Computed values

- MgAl2O4 [P4122]: r²SCAN net spin moment 0.0 μB/atom
- orthorhombic Cu2BaO4 [No. 62], temperature: 300: Boltzmann equation in r2SCAN+U r2SCAN+U phonon thermal conductivity at 300 K in the direction of poorest heat conduction 1.92 W m-1 K-1, lattice thermal conductivity anisotropy κ_max/κ_min at 300 K (r2SCAN+U) 11.2, mode-averaged phonon linewidth normalized by frequency at 300 K in r2SCAN with a Hubbard U correction 1.8 %, coherence fraction κ_C/κ_L at 300 K (r2SCAN+U, BTE) 7.27 %
- monoclinic VBiO3 [No. 14]: derived from displacements and Berry phases for the dielectric response (r2SCAN+U) mean wavenumber of the polar vibrational modes 33 cm⁻¹
- triclinic VCsSe2 [No. 2]: r²SCAN largest local moment 1.52 Bohr magnetons, net magnetization 0.00 T, magnetic energy difference ΔE = E_other − E_FM (lowest-energy other order) -29 meV per magnetic atom